We ran PBEsol on K<sub>2</sub>H<sub>2</sub>S [I4/mmm] and found that its harmonic average of the effective mass of holes over crystal directions is 2.136 m_e, its G<sub>VRH</sub> is 9.26 GPa, its modulus of elasticity (Hill average) is 24.27 GPa, its C<sub>11</sub> is 40.91 GPa and its C<sub>12</sub> is 16.17 GPa.
When HfSnPtSeS<sub>5</sub> [P1] is calculated with rVV10, the harmonic average of the effective mass of holes over crystal directions is 0.647 m_e, the G<sub>VRH</sub> is 14.63 GPa, the modulus of elasticity (Hill average) is 38.55 GPa, the highest phonon frequency at q = 0 for the cell used in the calculation is 322.3 cm⁻¹ and the polycrystalline Poisson's ratio ν (Hill average) is 0.317.
We ran r2SCAN on Hf<sub>2</sub>SnPtS<sub>8</sub> [P3m1] and found that its harmonic average of the effective mass of holes over crystal directions is 1.956 m_e.
We ran PBEsol on Rb<sub>2</sub>LiIrBr<sub>6</sub> [P-3m1] (remark: doubtful) and found that its harmonic average of the effective mass of holes over crystal directions is 1.977 m_e.